Calculated properties

AuLu2NaO4 (No. 164) / r2SCAN+rVV10 / computed smallest valence-to-conduction band separation at the same k-point: 3.04 eV